Relaxed structures from a DFT study of SiH4 adsorbed on Si-terminated NiSi2(111) precovered with 1.7 PF3 per nm²

They can include metastable forms and reference structures, such as a clean host or a free molecule. Learned potentials proposed many of the starting structures, and made any amorphous part.

A slab (F6H4Ni36P2Si73), relaxed in rev-vdW-DF2 with the first 54 atoms held:
121
Lattice="11.5344 0 0 -5.7672 9.9891 0 0 0 30" pbc="T T F"
Si 0 2.22 6
Si 3.845 2.22 6
Si 7.69 2.22 6
Si -1.922 5.55 6
Si 1.922 5.55 6
Si 5.767 5.55 6
Si -3.845 8.879 6
Si 0 8.879 6
Si 3.845 8.879 6
Ni 1.922 1.11 6.785
Ni 5.767 1.11 6.785
Ni 9.612 1.11 6.785
Ni 0 4.44 6.785
Ni 3.845 4.44 6.785
Ni 7.69 4.44 6.785
Ni -1.922 7.769 6.785
Ni 1.922 7.769 6.785
Ni 5.767 7.769 6.785
Si 0 0 7.57
Si 3.845 0 7.57
Si 7.69 0 7.57
Si -1.922 3.33 7.57
Si 1.922 3.33 7.57
Si 5.767 3.33 7.57
Si -3.845 6.659 7.57
Si 0 6.659 7.57
Si 3.845 6.659 7.57
Si 1.922 1.11 9.139
Si 5.767 1.11 9.139
Si 9.612 1.11 9.139
Si 0 4.44 9.139
Si 3.845 4.44 9.139
Si 7.69 4.44 9.139
Si -1.922 7.769 9.139
Si 1.922 7.769 9.139
Si 5.767 7.769 9.139
Ni 0 0 9.924
Ni 3.845 0 9.924
Ni 7.69 0 9.924
Ni -1.922 3.33 9.924
Ni 1.922 3.33 9.924
Ni 5.767 3.33 9.924
Ni -3.845 6.659 9.924
Ni 0 6.659 9.924
Ni 3.845 6.659 9.924
Si 0 2.22 10.709
Si 3.845 2.22 10.709
Si 7.69 2.22 10.709
Si -1.922 5.55 10.709
Si 1.922 5.55 10.709
Si 5.767 5.55 10.709
Si -3.845 8.879 10.709
Si 0 8.879 10.709
Si 3.845 8.879 10.709
Si -1.89 3.31 12.273
Si 1.955 3.312 12.277
Si 5.801 3.31 12.273
Si -3.813 6.641 12.278
Si 0.034 6.642 12.272
Si 3.877 6.642 12.272
Si -5.735 9.97 12.273
Si -1.888 9.97 12.273
Si 1.954 9.971 12.275
Ni 0.03 2.196 13.058
Ni 3.884 2.197 13.057
Ni 7.724 2.202 13.065
Ni -1.885 5.528 13.061
Ni 1.958 5.537 13.057
Ni 5.798 5.528 13.063
Ni -3.809 8.863 13.064
Ni 0.033 8.858 13.066
Ni 3.881 8.859 13.064
Si 1.96 1.096 13.848
Si 0.044 4.415 13.845
Si 3.875 4.414 13.848
Si 5.809 1.086 13.853
Si 9.645 1.087 13.855
Si 7.727 4.419 13.852
Si -1.885 7.747 13.854
Si 5.804 7.748 13.853
Si 1.959 7.754 13.856
Si 0.019 2.169 15.439
Si 3.934 2.167 15.437
Si 7.745 2.204 15.449
Si -1.829 5.496 15.439
Si 5.779 5.497 15.443
Si 1.977 5.561 15.438
Si 0.042 8.842 15.45
Si 3.91 8.843 15.45
Si -3.791 8.895 15.445
Ni 1.977 1.1 16.157
Ni 5.833 1.074 16.165
Ni 9.658 1.075 16.168
Ni 0.073 4.4 16.154
Ni 3.879 4.397 16.158
Ni 7.743 4.42 16.156
Ni -1.876 7.733 16.16
Ni 1.976 7.749 16.17
Ni 5.829 7.734 16.159
Si 1.977 3.299 16.809
Si -3.79 6.628 16.798
Si -1.867 3.309 16.93
Si 5.818 3.309 16.924
Si 0.047 6.623 16.93
Si 3.902 6.624 16.933
Si -5.707 9.958 16.934
Si -1.874 9.957 16.933
Si 1.977 9.958 16.864
P -3.821 6.64 19.138
P 1.913 3.29 19.155
H 7.993 2.257 19.432
F 0.67 2.628 19.848
F 3.069 2.556 19.923
F 1.933 4.672 19.898
F -2.669 5.883 19.891
F 6.468 6.011 19.856
F -3.758 8.025 19.874
H 6.177 0.766 20.102
Si 6.913 2.018 20.435
H 5.965 3.17 20.428
H 7.521 1.895 21.792

A slab (F6H4Ni36P2Si73), relaxed in rev-vdW-DF2 with the first 54 atoms held:
121
Lattice="11.5344 0 0 -5.7672 9.9891 0 0 0 30" pbc="T T F"
Si 0 2.22 6
Si 3.845 2.22 6
Si 7.69 2.22 6
Si -1.922 5.55 6
Si 1.922 5.55 6
Si 5.767 5.55 6
Si -3.845 8.879 6
Si 0 8.879 6
Si 3.845 8.879 6
Ni 1.922 1.11 6.785
Ni 5.767 1.11 6.785
Ni 9.612 1.11 6.785
Ni 0 4.44 6.785
Ni 3.845 4.44 6.785
Ni 7.69 4.44 6.785
Ni -1.922 7.769 6.785
Ni 1.922 7.769 6.785
Ni 5.767 7.769 6.785
Si 0 0 7.57
Si 3.845 0 7.57
Si 7.69 0 7.57
Si -1.922 3.33 7.57
Si 1.922 3.33 7.57
Si 5.767 3.33 7.57
Si -3.845 6.659 7.57
Si 0 6.659 7.57
Si 3.845 6.659 7.57
Si 1.922 1.11 9.139
Si 5.767 1.11 9.139
Si 9.612 1.11 9.139
Si 0 4.44 9.139
Si 3.845 4.44 9.139
Si 7.69 4.44 9.139
Si -1.922 7.769 9.139
Si 1.922 7.769 9.139
Si 5.767 7.769 9.139
Ni 0 0 9.924
Ni 3.845 0 9.924
Ni 7.69 0 9.924
Ni -1.922 3.33 9.924
Ni 1.922 3.33 9.924
Ni 5.767 3.33 9.924
Ni -3.845 6.659 9.924
Ni 0 6.659 9.924
Ni 3.845 6.659 9.924
Si 0 2.22 10.709
Si 3.845 2.22 10.709
Si 7.69 2.22 10.709
Si -1.922 5.55 10.709
Si 1.922 5.55 10.709
Si 5.767 5.55 10.709
Si -3.845 8.879 10.709
Si 0 8.879 10.709
Si 3.845 8.879 10.709
Si -1.889 3.31 12.273
Si 1.955 3.309 12.273
Si 5.8 3.311 12.277
Si -3.812 6.642 12.272
Si 0.033 6.641 12.278
Si 3.879 6.642 12.272
Si -5.736 9.971 12.275
Si -1.89 9.969 12.273
Si 1.956 9.97 12.273
Ni 0.034 2.202 13.065
Ni 3.875 2.195 13.057
Ni 7.729 2.197 13.058
Ni -1.89 5.528 13.062
Ni 1.962 5.527 13.062
Ni 5.803 5.536 13.057
Ni -3.809 8.858 13.065
Ni 0.035 8.862 13.064
Ni 3.877 8.858 13.065
Si 5.805 1.095 13.848
Si 3.891 4.413 13.847
Si 7.721 4.415 13.847
Si 1.955 1.086 13.855
Si 9.654 1.086 13.853
Si 0.038 4.419 13.852
Si -1.885 7.747 13.854
Si 1.96 7.747 13.853
Si 5.804 7.753 13.856
Si 0.053 2.203 15.449
Si 3.864 2.165 15.437
Si 7.778 2.169 15.44
Si -1.908 5.496 15.442
Si 2.019 5.496 15.441
Si 5.823 5.561 15.438
Si 3.887 8.841 15.449
Si 0.053 8.894 15.445
Si -3.779 8.842 15.451
Ni 1.966 1.074 16.168
Ni 5.822 1.099 16.157
Ni 9.676 1.073 16.165
Ni 0.057 4.418 16.156
Ni 3.92 4.397 16.157
Ni 7.726 4.399 16.156
Ni -1.86 7.733 16.16
Ni 1.97 7.733 16.16
Ni 5.821 7.749 16.17
Si 5.822 3.298 16.809
Si 0.055 6.627 16.798
Si -1.869 3.308 16.93
Si 1.981 3.308 16.924
Si -3.786 6.624 16.933
Si 3.894 6.622 16.93
Si -5.716 9.957 16.863
Si -1.864 9.958 16.936
Si 1.97 9.955 16.931
P 0.049 6.636 19.138
P 5.882 3.27 19.155
H -0.186 2.249 19.428
F 7.128 2.607 19.841
F 4.729 2.522 19.915
F 5.856 4.644 19.914
F -1.116 5.886 19.877
F 1.282 5.998 19.87
F -0.012 8.021 19.874
H 1.611 0.741 20.111
Si 0.886 2.001 20.438
H 1.844 3.143 20.435
H 0.267 1.885 21.791

A slab (F6H4Ni36P2Si73), relaxed in rev-vdW-DF2 with the first 54 atoms held:
121
Lattice="11.5344 0 0 -5.7672 9.9891 0 0 0 30" pbc="T T F"
Si 0 2.22 6
Si 3.845 2.22 6
Si 7.69 2.22 6
Si -1.922 5.55 6
Si 1.922 5.55 6
Si 5.767 5.55 6
Si -3.845 8.879 6
Si 0 8.879 6
Si 3.845 8.879 6
Ni 1.922 1.11 6.785
Ni 5.767 1.11 6.785
Ni 9.612 1.11 6.785
Ni 0 4.44 6.785
Ni 3.845 4.44 6.785
Ni 7.69 4.44 6.785
Ni -1.922 7.769 6.785
Ni 1.922 7.769 6.785
Ni 5.767 7.769 6.785
Si 0 0 7.57
Si 3.845 0 7.57
Si 7.69 0 7.57
Si -1.922 3.33 7.57
Si 1.922 3.33 7.57
Si 5.767 3.33 7.57
Si -3.845 6.659 7.57
Si 0 6.659 7.57
Si 3.845 6.659 7.57
Si 1.922 1.11 9.139
Si 5.767 1.11 9.139
Si 9.612 1.11 9.139
Si 0 4.44 9.139
Si 3.845 4.44 9.139
Si 7.69 4.44 9.139
Si -1.922 7.769 9.139
Si 1.922 7.769 9.139
Si 5.767 7.769 9.139
Ni 0 0 9.924
Ni 3.845 0 9.924
Ni 7.69 0 9.924
Ni -1.922 3.33 9.924
Ni 1.922 3.33 9.924
Ni 5.767 3.33 9.924
Ni -3.845 6.659 9.924
Ni 0 6.659 9.924
Ni 3.845 6.659 9.924
Si 0 2.22 10.709
Si 3.845 2.22 10.709
Si 7.69 2.22 10.709
Si -1.922 5.55 10.709
Si 1.922 5.55 10.709
Si 5.767 5.55 10.709
Si -3.845 8.879 10.709
Si 0 8.879 10.709
Si 3.845 8.879 10.709
Si -1.89 3.31 12.273
Si 1.956 3.311 12.274
Si 5.8 3.312 12.275
Si -3.812 6.639 12.272
Si 0.032 6.641 12.277
Si 3.877 6.639 12.273
Si -5.736 9.969 12.278
Si -1.888 9.972 12.273
Si 1.955 9.971 12.273
Ni 0.035 2.202 13.062
Ni 3.879 2.2 13.063
Ni 7.727 2.199 13.066
Ni -1.893 5.525 13.057
Ni 1.961 5.526 13.058
Ni 5.802 5.534 13.066
Ni -3.806 8.856 13.061
Ni 0.036 8.866 13.058
Ni 3.876 8.856 13.064
Si 1.961 1.088 13.848
Si 0.037 4.423 13.845
Si -1.878 7.743 13.847
Si 1.954 7.743 13.849
Si 5.805 1.094 13.856
Si 9.65 1.087 13.856
Si 3.887 4.416 13.853
Si 7.722 4.416 13.855
Si 5.805 7.749 13.856
Si 0.053 2.231 15.441
Si 3.887 2.183 15.447
Si -1.904 5.496 15.438
Si 2.01 5.497 15.44
Si 5.821 5.534 15.449
Si -3.751 8.824 15.44
Si 3.856 8.824 15.445
Si 0.055 8.892 15.438
Si 7.756 2.181 15.451
Ni 1.971 1.073 16.15
Ni 5.821 1.092 16.171
Ni 9.674 1.072 16.162
Ni 0.053 4.426 16.154
Ni 3.909 4.404 16.165
Ni 7.734 4.404 16.169
Ni -1.849 7.726 16.157
Ni 1.957 7.726 16.159
Ni 5.822 7.749 16.164
Si 0.053 6.626 16.807
Si -5.71 9.959 16.8
Si -1.863 3.296 16.933
Si 1.969 3.294 16.928
Si 5.821 3.301 16.86
Si -3.789 6.636 16.931
Si 3.897 6.636 16.933
Si -1.875 9.951 16.924
Si 1.979 9.953 16.938
P 0.13 0.044 19.142
P 0.069 6.552 19.152
H 3.513 2.09 19.427
F 0.143 1.455 19.829
F 1.273 5.824 19.849
F -1.13 5.841 19.872
F 0.087 7.911 19.939
F -4.4 9.378 19.854
F 4.735 9.352 19.95
H 5.543 3.209 20.178
H 5.386 0.78 20.282
Si 4.628 2.056 20.419
H 4.061 2.152 21.796

A slab (F6H4Ni36P2Si73), relaxed in rev-vdW-DF2 with the first 54 atoms held:
121
Lattice="11.5344 0 0 -5.7672 9.9891 0 0 0 30" pbc="T T F"
Si 0 2.22 6
Si 3.845 2.22 6
Si 7.69 2.22 6
Si -1.922 5.55 6
Si 1.922 5.55 6
Si 5.767 5.55 6
Si -3.845 8.879 6
Si 0 8.879 6
Si 3.845 8.879 6
Ni 1.922 1.11 6.785
Ni 5.767 1.11 6.785
Ni 9.612 1.11 6.785
Ni 0 4.44 6.785
Ni 3.845 4.44 6.785
Ni 7.69 4.44 6.785
Ni -1.922 7.769 6.785
Ni 1.922 7.769 6.785
Ni 5.767 7.769 6.785
Si 0 0 7.57
Si 3.845 0 7.57
Si 7.69 0 7.57
Si -1.922 3.33 7.57
Si 1.922 3.33 7.57
Si 5.767 3.33 7.57
Si -3.845 6.659 7.57
Si 0 6.659 7.57
Si 3.845 6.659 7.57
Si 1.922 1.11 9.139
Si 5.767 1.11 9.139
Si 9.612 1.11 9.139
Si 0 4.44 9.139
Si 3.845 4.44 9.139
Si 7.69 4.44 9.139
Si -1.922 7.769 9.139
Si 1.922 7.769 9.139
Si 5.767 7.769 9.139
Ni 0 0 9.924
Ni 3.845 0 9.924
Ni 7.69 0 9.924
Ni -1.922 3.33 9.924
Ni 1.922 3.33 9.924
Ni 5.767 3.33 9.924
Ni -3.845 6.659 9.924
Ni 0 6.659 9.924
Ni 3.845 6.659 9.924
Si 0 2.22 10.709
Si 3.845 2.22 10.709
Si 7.69 2.22 10.709
Si -1.922 5.55 10.709
Si 1.922 5.55 10.709
Si 5.767 5.55 10.709
Si -3.845 8.879 10.709
Si 0 8.879 10.709
Si 3.845 8.879 10.709
Si -1.891 3.312 12.275
Si 1.954 3.31 12.272
Si 5.801 3.311 12.273
Si -3.812 6.64 12.273
Si 0.032 6.639 12.272
Si 3.877 6.641 12.277
Si -5.734 9.971 12.273
Si -1.891 9.97 12.278
Si 1.956 9.971 12.273
Ni 0.036 2.199 13.065
Ni 3.88 2.203 13.062
Ni 7.722 2.199 13.065
Ni -1.888 5.532 13.065
Ni 1.952 5.525 13.057
Ni 5.806 5.527 13.058
Ni -3.813 8.857 13.064
Ni 0.038 8.856 13.062
Ni 3.881 8.865 13.057
Si 3.882 4.425 13.847
Si 1.968 7.743 13.847
Si 5.799 7.744 13.848
Si 1.96 1.089 13.854
Si 5.804 1.087 13.852
Si 9.649 1.094 13.855
Si 0.032 4.416 13.856
Si 7.731 4.416 13.853
Si -1.885 7.748 13.853
Si 3.898 2.235 15.442
Si 7.73 2.183 15.45
Si -1.869 5.532 15.449
Si 1.94 5.496 15.438
Si 5.855 5.498 15.44
Si -3.832 8.826 15.445
Si 0.094 8.823 15.44
Si 3.901 8.89 15.437
Si 0.064 2.182 15.451
Ni 1.984 1.074 16.159
Ni 5.813 1.072 16.157
Ni 9.664 1.091 16.168
Ni 0.044 4.404 16.17
Ni 3.898 4.429 16.156
Ni 7.753 4.403 16.165
Ni -1.868 7.747 16.16
Ni 1.996 7.726 16.157
Ni 5.803 7.727 16.157
Si 3.899 6.628 16.808
Si -1.868 9.958 16.798
Si -1.87 3.301 16.863
Si 1.982 3.297 16.933
Si 5.812 3.294 16.931
Si -3.793 6.636 16.931
Si 0.057 6.636 16.93
Si -5.712 9.954 16.935
Si 1.97 9.95 16.924
P -1.884 9.961 19.138
P 3.944 6.594 19.155
H 7.578 2.373 19.427
F 5.138 5.848 19.848
F 3.949 1.357 19.875
F 2.738 5.931 19.91
F 4.012 7.968 19.912
F -0.717 9.213 19.874
F -3.116 9.324 19.872
H 9.777 1.555 20.11
H 7.803 0.167 20.435
Si 8.323 1.565 20.437
H 8.12 2.16 21.79
